Q: What does hybrid DFT (HSE06) give for ScGeSbO6 (space group P42nm)?
A: The calculated bandgap is 3.79 eV.

Q: What does hybrid DFT (HSE06) give for La2CrPt3As4 (space group P-4m2)?
A: The calculated bandgap is 0.00 eV.

Q: What does DFT (r2SCAN) give for AlGa$_{2}$Ti$_{3}$ (space group C2/c, no. 15)?
A: The imaginary part of the dielectric constant due to interband transitions at 3 eV is 14 and the imaginary part of the dielectric constant due to interband transitions at 5 eV is 12.

Q: What does r2SCAN+rVV10 give for BiSrSe$_{3}$ (space group P2$_{1}$2$_{1}$2$_{1}$, no. 19)?
A: The DOS effective mass m$_{d}$* of the conduction band is 0.80 m_e, the 300 K effective density of conduction-band states N$_{C}$ is 1.8e+19 per cm³, the energy distance from the lowest conduction band to the next is 0.00 eV, the hole effective mass m$_{h}$* is 1.4 m_e, the hole density-of-states effective mass is 1.6 m_e and the N$_{v}$ at 300 K is 5.2e+19 per cm³.